First-principles data

Within DFT-r2SCAN, ordered Mg2Cd0.5Hg0.5SnSe4 (Pm, monoclinic) is found to have a formation energy of -0.90 eV per atom.
Within AM05, Sc2FeTl4Sn2 (I4/mmm, tetragonal) is found to have a formation energy of 0.02 eV per atom.